Computed values

intermetallic Sc₃Pd₃Al₂ [P6₃/mcm] was studied in r²SCAN, where its real permittivity ε′ at 633 nm equals -5.1 and its dielectric loss factor ε″ at 633 nm wavelength equals 17.
La₅PtGe₂ (lanthanum platinum germanide) [Pbam] was studied in r²SCAN, where its real permittivity ε′ at 633 nm equals -1.4 and its dielectric loss factor ε″ at 633 nm wavelength equals 17.
Hf5Fe6Al [Immm] was studied in r²SCAN, where its real permittivity ε′ at 633 nm equals 13 and its dielectric loss factor ε″ at 633 nm wavelength equals 22.
Within r²SCAN, NbZnAl2 [P4/mmm] is found to have a real permittivity ε′ at 633 nm of -1.7 and a dielectric loss factor ε″ at 633 nm wavelength of 13.
Within r²SCAN, YPbH (yttrium lead hydride) [P6̄m2] is found to have a real permittivity ε′ at 633 nm of 9.7 and a dielectric loss factor ε″ at 633 nm wavelength of 15.
Within r²SCAN+rVV10, intermetallic La₂YBi₃ [Immm] is found to have a real permittivity ε′ at 633 nm of 11 and a dielectric loss factor ε″ at 633 nm wavelength of 11.
Ag₃Sb (silver antimonide) [Pmm2] was studied in r²SCAN, where its real permittivity ε′ at 633 nm equals -7.9 and its dielectric loss factor ε″ at 633 nm wavelength equals 19.
intermetallic Sr₂CaLaPt [P4/mmm] was studied in r²SCAN, where its real permittivity ε′ at 633 nm equals -8.0 and its dielectric loss factor ε″ at 633 nm wavelength equals 8.5.